compound & symmetry & case & functional & remark & work function [eV] \\
\hline
Al₄Co₃(0001) slab & R-3m & film 19.2 angstroms in thickness & DFT-PBEsol & - & 4.50 \\
AuPd₃Sn(001) slab & C2/c & film 6.9 angstroms in thickness & DFT-r2SCAN & - & 4.83 \\
CrIrTiZn(110) slab & F-43m & film 6.4 angstroms in thickness & DFT-r2SCAN & doubtful & 4.48 \\
PdSiSr(001) slab & P2₁3 & film 9.7 angstroms in thickness & r2SCAN+rVV10 & - & 3.33 \\
AlHfIr₂Sr(100) slab & I-4m2 & film 4.2 angstroms in thickness & optB88-vdW & - & 2.74 \\
YVN2 & P63/mmc & (11-20) surface, 7.7 Å film & optPBE-vdW & doubtful & 3.12 \\
AuPdSbSn(11-20) slab & P3m1 & film 8.4 angstroms in thickness & DFT-r2SCAN & - & 4.66 \\
CuGe₂La₂Pd(11-20) slab & P-6m2 & film 8.6 angstroms in thickness & DFT-HSE06 & - & 3.89 \\
La₆PSb₅(010) slab & C2/m & film 13.5 angstroms in thickness & DFT-PBEsol & - & 3.75 \\
Al₂NiTa(110) slab & P4/mmm & film 4.0 angstroms in thickness & DFT-PBEsol & - & 4.39 \\
Cu₂MgPdSc₄(11-20) slab & R-3m & film 11.7 angstroms in thickness & DFT (LDA) & - & 3.11 \\
RhNi4Al5 & P4/mmm & (101) surface, 8.5 Å film & DFT-PBEsol & - & 4.39 \\